Relaxed structures from a DFT study of an ordered monolayer of C6H6O (R-OH → RO* + ½ H2, R = phenyl) on bare Al(111)

They can include metastable forms, forms that only their symmetry keeps from distorting, and reference structures, such as a clean host or a free molecule. Many lattices were held, and may come from another functional. Learned potentials proposed many of the starting structures, and made any amorphous part.

A slab (24 Al, 12 C, 10 H and 2 O atoms), relaxed in rev-vdW-DF2 with the first 12 atoms held:
48
Lattice="-1.4101 7.3272 0 -5.6405 0 0 0 0 30" pbc="T T F"
Al -5.641 1.628 1
Al -2.82 1.628 1
Al -4.23 4.071 1
Al -1.41 4.071 1
Al -5.641 6.513 1
Al -2.82 6.513 1
Al -4.23 0.814 3.303
Al -1.41 0.814 3.303
Al -5.641 3.257 3.303
Al -2.82 3.257 3.303
Al -4.23 5.699 3.303
Al -1.41 5.699 3.303
Al -2.835 4.893 5.589
Al -4.211 7.308 5.638
Al -1.42 7.29 5.599
Al -4.242 2.43 5.662
Al -1.394 2.439 5.687
Al -5.634 4.848 5.676
Al -2.814 1.599 7.918
Al -5.677 1.533 7.99
Al -4.18 4.128 7.994
Al -1.496 4.147 7.964
Al -5.654 6.513 7.987
Al -2.856 6.529 8.723
O -5.608 3.246 9.151
O -2.626 6.44 10.465
C -5.643 3.253 10.577
H -1.955 2.324 10.651
H -3.693 4.179 10.768
H -3.625 0.197 10.932
C -1.125 2.744 11.226
C -4.567 3.775 11.289
C -3.159 6.723 11.671
C -4.433 7.298 11.82
C -1.17 2.767 12.62
C -4.629 3.798 12.684
H -1.433 5.938 12.687
C -2.41 6.409 12.818
C -3.519 0.248 13.095
H -2.041 2.353 13.129
H -4.504 0.71 13.192
H -3.796 4.226 13.244
C -5.747 3.297 13.351
C -2.916 6.687 14.086
C -4.179 7.272 14.235
H -5.788 3.318 14.443
H -2.317 6.441 14.967
H -3.165 0.165 15.229

A slab (24 Al, 12 C, 10 H and 2 O atoms), relaxed in rev-vdW-DF2 with the first 12 atoms held:
48
Lattice="-1.4101 7.3272 0 -5.6405 0 0 0 0 30" pbc="T T F"
Al -5.641 1.628 1
Al -2.82 1.628 1
Al -4.23 4.071 1
Al -1.41 4.071 1
Al -5.641 6.513 1
Al -2.82 6.513 1
Al -4.23 0.814 3.303
Al -1.41 0.814 3.303
Al -5.641 3.257 3.303
Al -2.82 3.257 3.303
Al -4.23 5.699 3.303
Al -1.41 5.699 3.303
Al -1.368 2.408 5.629
Al -2.864 4.889 5.573
Al -4.194 7.297 5.632
Al -1.409 7.292 5.631
Al -4.239 2.421 5.739
Al -5.632 4.838 5.652
Al -1.601 4.181 7.839
Al -2.684 1.577 7.901
Al -5.658 6.496 8.019
Al -5.598 1.573 8.119
Al -4.275 4.119 8.096
Al -2.86 6.528 8.723
O -5.036 2.909 9.396
O -2.631 6.473 10.463
H -1.598 2.177 10.688
C -5.292 3.116 10.761
H -3.623 0.249 10.914
H -3.389 4.089 11.093
C -0.856 2.682 11.313
C -4.33 3.756 11.541
C -3.149 6.804 11.664
C -3.009 0.062 11.804
C -1.098 2.891 12.671
H -1.406 6.07 12.689
C -2.382 6.545 12.812
C -4.587 3.96 12.898
C -3.488 0.399 13.071
H -2.037 2.541 13.101
H -4.468 0.872 13.163
C -5.787 3.53 13.466
H -3.84 4.469 13.509
C -2.871 6.883 14.073
C -2.721 0.146 14.213
H -5.981 3.694 14.529
H -2.257 6.68 14.955
H -3.101 0.416 15.201

A slab (24 Al, 12 C, 10 H and 2 O atoms), relaxed in rev-vdW-DF2 with the first 12 atoms held:
48
Lattice="-1.4101 7.3272 0 -5.6405 0 0 0 0 30" pbc="T T F"
Al -5.641 1.628 1
Al -2.82 1.628 1
Al -4.23 4.071 1
Al -1.41 4.071 1
Al -5.641 6.513 1
Al -2.82 6.513 1
Al -4.23 0.814 3.303
Al -1.41 0.814 3.303
Al -5.641 3.257 3.303
Al -2.82 3.257 3.303
Al -4.23 5.699 3.303
Al -1.41 5.699 3.303
Al -1.424 2.409 5.551
Al -5.612 4.855 5.595
Al -2.83 4.86 5.605
Al -1.415 7.309 5.609
Al -2.854 0.016 5.786
Al -4.183 2.408 5.852
Al -0.329 1.541 7.907
Al -1.364 4.019 7.872
Al -2.801 6.354 7.953
Al -5.673 6.405 8.106
Al -4.263 4.012 8.206
Al -2.974 1.532 8.548
O -3.76 0.14 9.651
O -3.575 2.978 9.702
H -5.796 2.132 10.837
C -4.989 7.012 10.95
H -1.265 6.022 10.974
C -3.827 2.959 11.073
H -1.625 0.572 11.163
H -1.901 3.795 11.548
C -5.999 6.251 11.544
C -5.033 2.451 11.555
C -3.826 7.326 11.655
C -2.834 3.393 11.952
C -5.221 2.318 12.93
C -5.856 5.845 12.87
C -3.699 6.915 12.983
H -0.518 1.902 13.305
C -3.036 3.26 13.326
H -1.014 5.267 13.34
H -2.788 7.161 13.535
C -4.714 6.183 13.598
C -4.219 2.709 13.82
H -2.254 3.578 14.02
H -4.61 5.864 14.637
H -4.363 2.59 14.896

A slab (28 Al, 12 C, 10 H and 2 O atoms), relaxed in rev-vdW-DF2 with the first 14 atoms held:
52
Lattice="-5.6405 -4.8848 0 1.4101 -7.3272 0 0 0 30" pbc="T T F"
Al -4.23 -10.584 1
Al -2.82 -8.141 1
Al 0 -8.141 1
Al -4.23 -5.699 1
Al -1.41 -5.699 1
Al -2.82 -3.257 1
Al 0 -3.257 1
Al -4.23 -8.956 3.303
Al -1.41 -8.956 3.303
Al -2.82 -6.513 3.303
Al 0 -6.513 3.303
Al -4.23 -4.071 3.303
Al -1.41 -4.071 3.303
Al 0 -1.628 3.303
Al -2.805 -9.783 5.634
Al -4.236 -7.331 5.63
Al -2.854 -4.878 5.611
Al -1.438 -2.483 5.624
Al -1.406 -7.326 5.691
Al 1.39 -7.332 5.707
Al 0.002 -4.921 5.675
Al 0.001 -3.244 7.947
Al -4.1 -10.602 8.047
Al -0.049 -8.268 8.005
Al -2.838 -8.196 7.988
Al -4.19 -5.712 7.993
Al -1.461 -5.609 7.972
Al -2.784 -3.256 8.864
O -0.053 -6.527 9.151
H -2.321 -6.341 10.536
C -0.172 -6.618 10.574
O -2.816 -3.258 10.624
H -0.143 -3.418 10.659
H -5.092 -4.445 10.875
C -1.434 -6.506 11.156
C 0.972 -6.819 11.342
C -0.618 -3.269 11.634
C -2.019 -3.162 11.712
C -1.548 -6.581 12.545
H -4.393 -8.218 12.701
C 0.837 -6.908 12.73
C 0.162 -3.222 12.788
H -2.289 -10.2 13.025
H -2.532 -6.465 13.006
C -2.613 -2.979 12.972
C -0.416 -6.784 13.333
H -5.325 -4.639 13.341
C -0.435 -3.058 14.041
C -1.824 -2.933 14.122
H -0.508 -6.848 14.419
H 0.177 -3.03 14.946
H -2.304 -2.792 15.094

A slab (28 Al, 12 C, 10 H and 2 O atoms), relaxed in rev-vdW-DF2 with the first 14 atoms held:
52
Lattice="-9.8709 -2.4424 0 0 -4.8848 0 0 0 30" pbc="T T F"
Al -7.051 -5.699 1
Al -4.23 -5.699 1
Al -8.461 -3.257 1
Al -5.641 -3.257 1
Al -2.82 -3.257 1
Al 0 -3.257 1
Al -1.41 -0.814 1
Al -8.461 -6.513 3.303
Al -7.051 -4.071 3.303
Al -4.23 -4.071 3.303
Al -1.41 -4.071 3.303
Al -5.641 -1.628 3.303
Al -2.82 -1.628 3.303
Al 0 -1.628 3.303
Al -8.466 -4.924 5.619
Al -2.786 -4.911 5.641
Al -5.623 -4.848 5.643
Al -7.039 -2.466 5.61
Al -1.399 -2.479 5.605
Al -4.265 -2.435 5.596
Al -0.01 -0.021 5.76
Al -7.031 -5.779 7.945
Al -8.362 -3.396 7.936
Al -2.985 -3.196 7.863
Al -4.264 -5.671 7.954
Al -9.858 -5.757 8.137
Al -1.388 -0.96 8.082
Al -5.669 -3.277 8.665
O -0.872 -4.529 9.393
O -5.432 -3.357 10.396
H -7.07 -6.175 10.792
C -1.013 -4.516 10.782
H -2.482 -1.228 10.797
H -9.46 -5.351 11.04
C -1.893 -0.526 11.396
C -0.268 -3.608 11.537
C -5.593 -2.676 11.551
C -6.493 -6.487 11.668
H -4.155 -3.905 12.574
C -4.848 -3.068 12.675
C -2.013 -0.516 12.786
C -6.644 -5.825 12.885
C -0.405 -3.604 12.926
H -7.322 -4.971 12.951
H -2.703 -1.217 13.26
H -9.698 -5.333 13.516
C -1.273 -4.499 13.554
C -5.022 -2.412 13.892
C -5.917 -6.229 14.008
H -1.375 -4.491 14.641
H -4.447 -2.741 14.763
H -6.039 -5.706 14.959

A slab (28 Al, 12 C, 10 H and 2 O atoms), relaxed in rev-vdW-DF2 with the first 14 atoms held:
52
Lattice="-5.6405 -4.8848 0 1.4101 -7.3272 0 0 0 30" pbc="T T F"
Al -4.23 -10.584 1
Al -2.82 -8.141 1
Al 0 -8.141 1
Al -4.23 -5.699 1
Al -1.41 -5.699 1
Al -2.82 -3.257 1
Al 0 -3.257 1
Al -4.23 -8.956 3.303
Al -1.41 -8.956 3.303
Al -2.82 -6.513 3.303
Al 0 -6.513 3.303
Al -4.23 -4.071 3.303
Al -1.41 -4.071 3.303
Al 0 -1.628 3.303
Al -4.258 -7.371 5.592
Al -1.389 -7.356 5.565
Al -2.844 -4.881 5.608
Al -2.844 -9.819 5.654
Al 0.041 -4.897 5.727
Al -1.423 -2.463 5.659
Al 1.365 -7.331 5.795
Al -1.485 -5.729 7.823
Al -2.695 -8.188 7.856
Al -4.189 -5.872 7.893
Al -2.893 -3.34 8.088
Al 0.027 -8.282 8.186
Al -0.029 -3.337 8.162
Al -4.204 -10.715 8.511
O 0.798 -4.349 9.602
O 0.61 -7.168 9.663
H -4.101 -5.391 10.741
H -1.484 -3.903 10.878
C 0.822 -7.541 10.991
C 0.638 -4.292 10.985
H -2.907 -9.547 11.341
C -4.944 -5.417 11.44
H -1.265 -7.319 11.481
C -0.625 -4.065 11.538
C -3.887 -9.379 11.8
C -0.27 -7.575 11.86
C -4.75 -5.739 12.784
C -0.771 -4.072 12.926
H -3.745 -5.99 13.135
C -4.049 -9.39 13.186
C -0.061 -7.891 13.203
H -1.758 -3.896 13.361
C -0.188 -0.859 13.67
H -3.181 -9.573 13.826
C 0.331 -4.302 13.752
H -0.911 -7.892 13.892
H -0.031 -1.106 14.722
H 0.209 -4.318 14.838

A slab (16 Al, 6 C, 5 H and 1 O atoms), relaxed in rev-vdW-DF2 with the first 8 atoms held:
28
Lattice="-5.6405 0 0 0 -4.8848 0 0 0 30" pbc="T T F"
Al -2.82 -3.257 1
Al 0 -3.257 1
Al -4.23 -0.814 1
Al -1.41 -0.814 1
Al -4.23 -4.071 3.303
Al -1.41 -4.071 3.303
Al -2.82 -1.628 3.303
Al 0 -1.628 3.303
Al -4.231 -2.441 5.633
Al -1.409 -2.399 5.659
Al -2.796 -0.006 5.656
Al -0.021 -0.005 5.666
Al -5.636 -3.252 7.94
Al -2.806 -3.262 7.927
Al -4.217 -0.821 7.941
Al -1.378 -0.833 8.344
O -1.372 -0.79 10.11
H -3.763 -1.788 10.655
C -2.259 -0.27 10.997
C -3.513 -0.874 11.202
H -0.942 -3.546 11.576
C -1.907 -4.026 11.757
C -4.383 -0.374 12.172
H -5.35 -0.861 12.322
C -2.777 -3.548 12.737
C -4.017 -4.16 12.95
H -2.491 -2.675 13.328
H -4.697 -3.776 13.715

A slab (16 Al, 6 C, 5 H and 1 O atoms), relaxed in rev-vdW-DF2 with the first 8 atoms held:
28
Lattice="2.8203 4.8848 0 -2.8203 4.8848 0 0 0 30" pbc="T T F"
Al 0 1.628 1
Al -1.41 4.071 1
Al 1.41 4.071 1
Al 0 6.513 1
Al 0 3.257 3.303
Al -1.41 5.699 3.303
Al 1.41 5.699 3.303
Al 0 8.141 3.303
Al 2.812 4.88 5.638
Al 1.372 2.417 5.663
Al -0.04 4.865 5.664
Al 1.406 7.321 5.789
Al 1.504 4.131 7.925
Al -0.101 6.451 7.991
Al -1.434 4.07 8.219
Al -0.01 1.626 8.261
O -0.676 2.892 9.607
C -0.356 3.204 10.92
H -1.314 6.985 10.909
H -2.163 4.355 11.201
C 0.829 2.731 11.493
C -1.23 4.01 11.657
C 1.138 3.077 12.81
C -0.909 4.349 12.971
H -0.751 7.598 13.25
H -1.596 4.98 13.541
C 0.277 3.889 13.552
H 0.526 4.16 14.579

A slab (16 Al, 6 C, 5 H and 1 O atoms), relaxed in rev-vdW-DF2 with the first 8 atoms held:
28
Lattice="2.8203 4.8848 0 -2.8203 4.8848 0 0 0 30" pbc="T T F"
Al 0 1.628 1
Al -1.41 4.071 1
Al 1.41 4.071 1
Al 0 6.513 1
Al 0 3.257 3.303
Al -1.41 5.699 3.303
Al 1.41 5.699 3.303
Al 0 8.141 3.303
Al 0.002 0.015 5.671
Al -1.394 2.434 5.671
Al 1.4 2.434 5.678
Al -0.002 4.888 5.655
Al -1.395 4.07 8.001
Al 1.418 4.088 7.979
Al 0.018 6.511 8.008
Al 0.059 1.628 8.55
O -0.013 1.587 10.303
H -0.36 4.183 10.717
C -0.867 2.138 11.205
C -0.981 3.531 11.337
H 1.288 5.109 11.939
C 1.192 6.191 12.042
C -1.837 4.079 12.293
H -1.918 5.164 12.368
C 0.353 6.749 13.006
C 0.24 8.136 13.135
H -0.217 6.089 13.664
H -0.425 8.568 13.887
